DFT results

## Bi17 Mo1 O36 Y6 [P1]
HSE06 results
calculated smallest valence-to-conduction band separation at the same k-point: 1.52 eV